DFT results

At the r2SCAN meta-GGA level, ScPt<sub>5</sub>Pd<sub>2</sub> (I4/mmm) shows an electronic DOS in a window of about ±0.4 eV centered on the Fermi energy of 0.863 states/eV per atom.